- Cd5ZnS6 (R3), -3% biaxial strain in the (0001) plane, other dimensions held: DFT-PBEsol conduction-band effective mass 0.13 mₑ
- NaMoC3 (Pm-3m): DFT (LDA) density ρ 3.854 g/cc, average nearest-neighbour interatomic distance 2.197 angstrom, length of lattice vector a 4.057 angstrom, mean distance d_avg of the 2 nearest atoms from the C site 2.029 angstrom
- rhombohedral Zr3NbC4 (R-3m), -1% equibiaxial strain in (0001): PET-OMat-S (machine-learned potential) volume 12.4 Å³/atom
- 21R-SiC (R3m), +4.5% uniaxial strain along [1-100], other dimensions held: DFT-PBEsol average nearest-neighbour interatomic distance 1.901 angstrom, min. Si–1NN distance 1.899 angstrom, distance from silicon to the furthest atom in its first coordination sphere 1.945 angstrom